1. HF decomposition (HF* → F* + H*) over O-modified Rh(111) with 11.9 O adatoms per nm², lateral cell area: 1.01 nm²: r²SCAN+rVV10//rev-vdW-DF2 (remark: the same calculation in rev-vdW-DF2 missed its lab check on clean surfaces' barriers; the slab's lower magnetic state isn't used) activation barrier relative to the adsorbed reactant 1.04 eV, reverse E_a relative to isolated adsorbed products 0.46 eV, energy of the activated complex relative to the reactant in the gas phase 0.76 eV, change in transition-state energy from the clean surface, with both energies relative to the gas 0.50 eV
2. Cl/GaAs(110) with 11.8 Cl atoms nm⁻² adsorbed on the originally clean surface, removal of one surface atom as GaCl3(g), A = 1.35 nm² per surface cell: HSE06//r²SCAN+rVV10 (remark: not checked against measurements; a rebuilt layer, which a real surface needn't reach; an upper bound) removal energy at the easiest site found, with any ligands taken from the surface -0.02 eV
3. the aqueous cleavage of the Si-H bond of SiH2(SiH3)-H (a cluster model of silicon) by OH⁻, 3 further explicit waters, etchant at 1 mol/L, associative path: ωB97M-V/C-PCM//B3LYP-D4 (remark: this method missed its lab check; in ωB97M-V/SMD it lies below a neighboring minimum, so is no barrier from that side) Gibbs energy ΔG of transition state 3 (hydrogen transfer step) with respect to infinitely separated reactants at 25 °C 51.7 kJ/mol
4. amorphous Al₂O₃ surface bearing 7.2 OH groups per nm², reaction O-H* + SiH3Me → O-SiH2Me* + H2 (SiH3Me = methylsilane), lateral cell area 1.11 nm², under 10 Pa of gas: transition-state theory on r²SCAN+rVV10 (remark: this method missed its lab check on sticking probabilities; a higher saddle may lie on the way; one patch of a glass that a learned potential made; other bonds change too; the slab has a lower form) common logarithm of the rate coefficient for the reverse process (per second) at 250 °C 0.4, base-10 logarithm of the reactive sticking coefficient, 250 °C -6.8
5. a-InGaZnO (In:Ga:Zn = 10:1:1), O atom (bonded to 4 In; 3.93 Å from the defect) at an O vacancy holding one H (charge -1; as H on metal; the missing O was bonded to 4 In; nearest metals In at 1.7 Å, In at 1.9 Å, In at 2.2 Å, In at 3.1 Å and In at 3.7 Å): DFT (r2SCAN) (remark: such values missed their lab check; a learned potential made the glass; it may ionize in a larger cell; metals trap two of the electrons, and in HSE06 such forms are almost never as stable as charge +1) ¹⁷O QCC (C_Q) 1.77 MHz, asymmetry η_Q of the quadrupole coupling tensor 0.52
6. gas-phase dissociative ionization e⁻ + BMeF2 → BMeF⁺ + F + 2 e⁻: ωB97M-V//ωB97X-D3(BJ) (remark: not checked against measurements) thermodynamic threshold energy at 0 K 14.21 eV
7. w-aluminium nitride, point defect Niᵢ, chemical potentials referenced to the elemental phases: r²SCAN with HSE06 band edges (remark: a lower state may be missing; not checked against measurements) formation energy for E_F in the middle of the band gap 5.38 eV, ground-state defect charge for E_F − E_V = E_g/2 0.00 e
8. a-InGaZnO₄ at a low density of 4.75 g/cm³, O atom (bonded to 1 In, 1 Ga and 1 Zn; 2.42 Å from the defect) at an O vacancy holding two H (charge +2; as one H on metal and a hydroxyl; the missing O was bonded to 2 In, 1 Ga and 1 Zn; nearest metals Zn at 2.0 Å, Ga at 2.1 Å, In at 2.6 Å, In at 2.7 Å and Ga at 3.3 Å): HSE06 on r²SCAN geometries (remark: such values missed their lab check; a learned potential made the glass) ¹⁷O QCC (C_Q) 4.88 MHz
9. decomposition of surface-bound CHC to surface-bound C2 and hydrogen adatom on Mo(321): r²SCAN+rVV10//rev-vdW-DF2 (remark: the same calculation in rev-vdW-DF2 missed its lab check) activation barrier relative to the adsorbed reactant 0.73 eV
10. an isolated pair of neutral Cs and Ta atoms, lowest electronic state found, positive if the Ta end is positive: scalar-relativistic r²SCAN net electric dipole at a pair distance of 2.6 Å -6.50 D, net electric dipole at a pair distance of 2.8 Å -6.90 D
11. rhombohedral lanthanum aluminium oxide (R3̄c), N interstitial migration, path: the lowest for long-range travel, charge -1: DFT (r2SCAN) (remark: rough, as the host's stress is far from linear; a rival form or path lies close; not checked against measurements) E_m(ΔV/V_0 = -1.5%, hydrostatic strain) 1.205 eV, E_m(ΔV/V_0 = +1.5%, hydrostatic strain) 1.146 eV, E_m at +2% biaxial (001) in-plane strain 1.173 eV, migration energy at -1% strain under uniaxial stress along [100], most favorable orientation 1.288 eV
12. an isolated pair of neutral Co and In atoms, lowest electronic state found, relative to the separate atoms: scalar-relativistic LDA (remark: not checked against measurements) two-body interaction energy at 0.7 Å separation 605.0 eV, two-body interaction energy at 0.8 Å separation 365.9 eV, two-body interaction energy at 0.9 Å separation 230.5 eV, two-body interaction energy at 1 Å separation 147.2 eV, two-body interaction energy at 1.1 Å separation 94.12 eV, two-body interaction energy at 1.2 Å separation 59.00 eV
13. gaseous InCl(NiPr2), name: chloro(diisopropylamido)indium: ωB97M-V//ωB97X-D3(BJ) (remark: not checked against measurements) adiabatic electron affinity (EA_a) 2.55 eV
14. O interstitial in a TiN(001)/amorphous Al₂O₃/TiN(001) stack with 5.2 additional O per nm², electrode side of interface 1, 3.2 Å from the interface, 8.6×10¹³ /cm²: DFT-PBEsol (remark: one site in one model) q_B(O), the net Bader charge -1.11 e
15. p-OSG (SiCOH) with 2 CH3 per 3 Si (cell composition Si₂₇C₁₈O₄₅H₅₄), reaction Si-CH3 + HF → Si-F + CH4 of one molecule with one Si-CH3 bond, a single typical 1.84 Å bond between the attacked Si (bound to 3 O, 1 C) and the leaving C (bound to 3 H, 1 Si, angles to the bond 110°, 111°, 112°): rev-vdW-DF2 on r²SCAN+rVV10 geometries (remark: the same calculation in r2SCAN+rVV10 missed its lab check on reaction energies; the glass is a bond-switching model) reaction energy ΔE (from the isolated molecule and bare glass, byproduct released as gas, negative if favorable) -1.42 eV
16. first intermediate in the aqueous cleavage of the Si-Si bond of Si(GeH3)2(OH)-SiH3 (a cluster model of SiGe) by F⁻, 3 further explicit waters, etchant at 1 mol/L, associative path; at this point: adduct: ωB97M-V/SMD//B3LYP-D4 WBI of the Si–Si bond to the leaving group 0.93, q_IAO(central Si) 0.86 e, IAO atomic charge on the departing Si atom 0.33 e, bond order (Wiberg) of the new Si–F linkage 0.38
17. F⁻-promoted hydrolytic cleavage of the Si–N bond of Si(NHSiH₃)₂(OH)-NHSiH₃ (a cluster representing silicon nitride) in water, extra explicit waters: 3, etchant: 1 M, mechanism: associative: PBE0-D3(BJ)/SMD//B3LYP-D4 (remark: this method missed its lab check) Gibbs energy change ΔG for forming the prereaction complex from the separated reactants at 25 °C 10.6 kJ/mol, relative Gibbs energy of TS1 (Si-O bond forming and H transfer, 25 °C, separated reactants taken as zero) 92.1 kJ/mol, Gibbs free energy of the first intermediate (adduct) relative to the separated reactants at 25 °C 77.4 kJ/mol, ΔG(separated reactants → TS2) at 25 °C with 2 H transfers in TS2 84.8 kJ/mol, ΔG(IM2) relative to isolated reactants (adduct, T = 25 °C) 48.7 kJ/mol, G(TS3, Si-N breaking) − ΣG(isolated reactants) at 25 °C 49.4 kJ/mol
18. formation of the [ZrCl₃(OH)₂(H₂O)]⁻ anion by H⁺ release from aqueous [ZrCl₃(OH)(H₂O)₂]: PBE0-D3(BJ)/SMD//B3LYP-D4 with 12 explicit outer waters (remark: the same calculation in ωB97M-V/SMD missed its lab check; the method's mean absolute error on like measurements is 2.2 log units) pK_a at 25 °C 2.8
19. amorphous HfO2 with 6.7 OH per nm², H2O adsorbed on a full inhibitor layer of chlorotrimethylsilane (bound by SiMe3Cl + H* → SiC3H9* + HCl; 2.5 per nm²), 1.19 nm² cell: transition-state theory on optB88-vdW//r²SCAN+rVV10 (remark: r2SCAN+rVV10 missed its lab check on layers' densities and losses; one patch of a glass that a learned potential made) Arrhenius E_des for intact molecular desorption at 250 °C 0.84 eV, log10 of the rate coefficient for molecular desorption in s⁻¹ at 150 °C 6.5, log10 of the rate coefficient for molecular desorption in s⁻¹ at 250 °C 8.4, log10 of the rate coefficient for molecular desorption in s⁻¹ at 350 °C 9.7, log10 of the rate coefficient for molecular desorption in s⁻¹ at 450 °C 10.6
20. gas-phase dissociative electron attachment e⁻ + PH(tBu) → P(tBu)⁻ + H: B2GP-PLYP-D3(BJ)//ωB97X-D3(BJ) (remark: not checked against measurements) thermodynamic threshold energy at 0 K 2.40 eV
21. clean (100) surface of TiN, reaction [C6H6N]* + HfCl4 → Cl* + [C6H6N]HfCl3 at a full inhibitor layer of aniline (bound by aniline → C6H6N* + ½ H2; 4.5 per nm²), slab cell with a surface area of 1.78 nm²: r²SCAN+rVV10 (remark: not checked against measurements; from a constrained structure, not a true saddle; the constraint may raise the top) E_TS − E(separated reactants) 1.01 eV, activation barrier from the adsorbed state 1.40 eV
22. gas-phase dissociative electron attachment e⁻ + GaMe2(dmae) → GaMe2⁻ + dmae, dmae: 2-dimethylaminoethoxo: PBE0-D3(BJ)//ωB97X-D3(BJ) (remark: not checked against measurements) thermodynamic threshold energy at 0 K 3.55 eV
23. the reaction Ti(C6H6)2* → Ti(C6H6)* + C6H6* on Si-terminated C54-TiSi2(111) precovered with 17.6 Si per nm², 1.82 nm² cell: r²SCAN+rVV10//rev-vdW-DF2 (remark: the same calculation in rev-vdW-DF2 missed its lab check on clean surfaces' barriers; the layer is metastable; DFT didn't follow the whole path) activation barrier relative to the adsorbed reactant 0.76 eV, energy of the activated complex relative to the reactant in the gas phase -0.82 eV
24. β-Si₃N₄(0001) surface terminated with 6.0 NH₂ and 6.0 NH per nm², band of the symmetric N-H stretch of weakly hydrogen-bonded NH2 bonded to Si (one mode per cell) at the reacting site after the step N-MoCl4* + NH3 → N-MoCl3(NH2)* + HCl (earlier: MoCl5 binds at N-H and loses Cl as HCl; one surface proton had also moved), A_cell = 1.5 nm²: DFT-PBEsol (remark: the product may have lower forms) average length of the stretching bonds 1.025 Å